Simulation summary

We ran r²SCAN on cadmium incorporated on the tin sublattice (Cd_Sn) (next to 4 In, 6 Mg and 2 Sn) in In2 Mg3 Sn3 (space group #2) (1-in-12 replacement) (remark: doubtful: the cells may differ in a second way, such as a distortion that only some of them made, so their differences needn't come from the stated change) and found that its average DOS within approximately ±0.4 eV of the Fermi level is 0.352 states/eV per atom.
When Pd2 Sn3 (space group #194) is calculated with r²SCAN, the average DOS within approximately ±0.4 eV of the Fermi level is 0.320 states/eV per atom.
When selenium incorporated on the bromine sublattice (Se_Br) (4-fold site) in Br4 Fe1 Na2 (space group #65) (1-in-16 replacement) is calculated with GGA-PBEsol, the average DOS within approximately ±0.4 eV of the Fermi level is 0.330 states/eV per atom, the electron spin polarization in an energy window around E_F is -82.54 %, the total magnetization of the cell is 17 μB and the maximum site-projected spin moment is 3.646 μB.
We ran r²SCAN on cadmium incorporated on the indium sublattice (Cd_In) in Ba5 In1 Si2 (space group #69) (1-in-4 replacement) and found that its average DOS within approximately ±0.4 eV of the Fermi level is 0.806 states/eV per atom.
When Ni2 V1 Zn1 (space group #123) is calculated with OFR2, the average DOS within approximately ±0.4 eV of the Fermi level is 0.712 states/eV per atom.
When zirconium incorporated on the tantalum sublattice (Zr_Ta) (12-fold site) in Cu6 Ta7 (space group #166) (1-in-28 replacement) is calculated with HSE, the average DOS within approximately ±0.4 eV of the Fermi level is 0.548 states/eV per atom.
We ran r²SCAN on AlPt13Pd2 (space group Amm2) (middle pair) and found that its average DOS within approximately ±0.4 eV of the Fermi level is 1.231 states/eV per atom.
We ran HSE12s on iron incorporated on the cobalt sublattice (Fe_Co) in Co2 La5 Sn1 (space group #69) (1-in-8 replacement) and found that its average DOS within approximately ±0.4 eV of the Fermi level is 0.816 states/eV per atom.
We ran GGA-PBEsol on La1 Mg4 Zn1 (space group #51) and found that its average DOS within approximately ±0.4 eV of the Fermi level is 0.573 states/eV per atom.
When Zn substituting for Cu in orthorhombic Cu2GeSe3 (space group Imm2) (10% Zn) is calculated with GGA-PBEsol, the average DOS within approximately ±0.4 eV of the Fermi level is 0.183 states/eV per atom.
We ran HSE on a neutral tungsten vacancy (V_W) in Al12 Nb1 Ti1 W2 (space group #47) (32-atom simulation cell) and found that its average DOS within approximately ±0.4 eV of the Fermi level is 0.191 states/eV per atom.
When Ca2 Ge4 In1 La2 Sn1 (space group #10) is calculated with r²SCAN, the average DOS within approximately ±0.4 eV of the Fermi level is 0.351 states/eV per atom and the mixing energy relative to La₄InSnGe₄ and Ca₄InSnGe₄ in the P4/m structure is -19.45 meV per atom.
We ran r2SCAN+rVV10 on lutetium incorporated on the scandium sublattice (Lu_Sc) (next to 1 In, 12 Ni and 3 Sc) in In1 Ni8 Sc3 (space group #156) (16.7% Lu doping) and found that its average DOS within approximately ±0.4 eV of the Fermi level is 0.795 states/eV per atom.
When nickel incorporated on the zinc sublattice (Ni_Zn) in Al2 Mg1 Zn2 (space group #139) (1-in-10 replacement) is calculated with HSE, the average DOS within approximately ±0.4 eV of the Fermi level is 0.284 states/eV per atom.
When Ag3 Al1 Ca2 Sn4 (space group #115) is calculated with DFT-LDA, the average DOS within approximately ±0.4 eV of the Fermi level is 0.236 states/eV per atom.
We ran GGA-PBEsol on zinc incorporated on the nickel sublattice (Zn_Ni) in Cu3Au-type PtNi₃ (1-in-24 replacement) and found that its average DOS within approximately ±0.4 eV of the Fermi level is 1.469 states/eV per atom, its electron spin polarization in an energy window around E_F is -48.60 %, its total magnetization of the cell is 17.55 μB and its maximum site-projected spin moment is 0.740 μB.